DFT results

Formula & Space group & Case & Functional & Remark & Result \\
\hline
monoclinic W$_3$VS$_7$Se & Pm & neutral sulfur-site vacancy (site 2 of 7), 24-atom cell & HSE06+D3(BJ) & doubtful: the cells may be in different spin or electronic states, so their differences needn't come from the stated change & density of states within about 0.4 eV of the Fermi energy 0.197 states/eV per atom \\
monoclinic Al$_4$Zr$_2$C$_5$ & C2/m & - & SG4 & - & density of states within about 0.4 eV of the Fermi energy 0.175 states/eV per atom \\
tetragonal PdAu$_2$In & P4/mmm & - & MVS & - & density of states within about 0.4 eV of the Fermi energy 0.367 states/eV per atom \\
BaNi3Ge2 & P63/mmc & neutral Ni vacancy (12-fold site), 36-atom cell & HSEsol & - & density of states within about 0.4 eV of the Fermi energy 0.425 states/eV per atom \\
monoclinic Ag$_2$Cu$_3$NiSn$_2$ & Pm & neutral silver antisite on the copper site (site 3 of 3), 32-atom cell & r²SCAN+rVV10 & - & density of states within about 0.4 eV of the Fermi energy 0.346 states/eV per atom \\
orthorhombic CaCu$_2$O$_3$ & Pmmn & - & LDA+U & - & density of states within about 0.4 eV of the Fermi energy 0.280 states/eV per atom \\
tetragonal SrCo$_2$GeP & I4mm & - & r2SCAN & - & density of states within about 0.4 eV of the Fermi energy 0.549 states/eV per atom \\
trigonal RuCoCu$_2$Al$_6$ & P3m1 & neutral aluminum antisite on the ruthenium site, 40-atom cell & SCAN+rVV10 & - & density of states within about 0.4 eV of the Fermi energy 0.272 states/eV per atom \\
MnCr2GeS6 & R3 & Sb substituting for S (site 2 of 2), 1 in 18 & PBEsol & - & density of states within about 0.4 eV of the Fermi energy 0.460 states/eV per atom; spin polarisation near the Fermi level -32.31 %; net magnetic moment of the simulation cell (spin only) 23.78 μB; maximum spin magnetic moment on a single atom 3.231 μB \\
tetragonal HfRu$_2$Si$_2$ & I4/mmm & gallium substitutional on silicon, 1 in 10 & r²SCAN+SOC & - & density of states within about 0.4 eV of the Fermi energy 0.372 states/eV per atom \\
tetragonal Nb$_4$O$_5$ & P4$_2$/nmc & bismuth substitutional on niobium, 1 in 16 & PBEsol & - & density of states within about 0.4 eV of the Fermi energy 0.375 states/eV per atom \\
rhombohedral Ti$_2$CuAl$_3$ & R-3m & neutral copper-site vacancy, 48-atom cell & HSE06 & - & density of states within about 0.4 eV of the Fermi energy 0.645 states/eV per atom \\
Ta4V9 & R-3m & Cr substituting for V (6-fold site), 1 in 36 & vdW-DF2 & - & density of states within about 0.4 eV of the Fermi energy 1.256 states/eV per atom \\
orthorhombic Nb$_3$V$_2$Tl & Cmmm & - & WC & - & density of states within about 0.4 eV of the Fermi energy 0.987 states/eV per atom \\
ScAuIn5 & P4/mmm & Al substituting for In (11-fold site), 1 in 20 & r²SCAN+rVV10 & - & density of states within about 0.4 eV of the Fermi energy 0.409 states/eV per atom \\
MnCo4Ni2 & Cm & - & r2SCAN & - & density of states within about 0.4 eV of the Fermi energy 0.960 states/eV per atom; spin polarisation near the Fermi level -68.74 %; maximum spin magnetic moment on a single atom 3.431 μB \\